DFT results

crystal  space group  system  method  remark  substitutional energy [eV]
B1 InAs  -  Si_As center, 1/16 substitution  hybrid DFT (HSE06)  -  1.33
Sc4Ni2ZnGa  R-3m  Pt_Ni center, 1/8 substitution  optPBE-vdW  doubtful: it includes the strain energy of another functional's geometry  -1.57
CdSiAs2  P-4m2  B_Si center, 1/8 substitution  DFT (r2SCAN)  -  1.22
PdSe2  Pa-3  Mo substituting for Pd, 1 in 8  DFT (r2SCAN)  -  -0.21
Pd3Ni3GeSi5  P4mm  Pt substituting for Ni (site 2 of 3), 1 in 12  rev-vdW-DF2  doubtful: it includes the strain energy of another functional's geometry  -0.41
V6AlSn  Pm-3  In_Al center, 1/4 substitution  DFT (r2SCAN)  -  0.74
hexagonal WSi2  P6222  Bi substituting for Si, 1 in 18  TM  doubtful: it includes the strain energy of another functional's geometry  5.10
Mo12PtGe3  Pmmm  Sn_Ge center (site 2 of 2), 1/6 substitution  DFT (PBEsol)  -  0.99
Hf2SSe3  -  Te_Se center (site 1 of 3) in a sheet, 1/18 substitution  DFT (r2SCAN)  -  0.87
AgIn3P2Te2  P-4m2  S substituting for P, 1 in 8  DFT (PBEsol)  -  -0.06
Ca2SnO4  Pbam  Rh_Ca center, 1/8 substitution  DFT (PBEsol)  -  7.61
NaPd3Ge2  Imma  Cd substituting for Pd (site 2 of 2), 1 in 18  DFT (PBEsol)  -  1.64
Pd2InO4  C2/c  Sn_In center, 1/4 substitution  r2SCAN+rVV10  doubtful: it includes the strain energy of another functional's geometry  -0.66
Co4Ga3Al  P4/mmm  Cu substituting for Co (next to 4 Al and 4 Ga), 1 in 16  MACE-MPA-0 (machine-learned potential)  -  0.71
RbAgO2  Pmmm  F_O center, 1/16 substitution  optB86b-vdW  doubtful: it includes the strain energy of another functional's geometry  -1.38
Y3Zn4Al7  C2/m  Ga_Zn center (9-fold site), 1/12 substitution  PET-OMat-S (machine-learned potential)  -  -0.08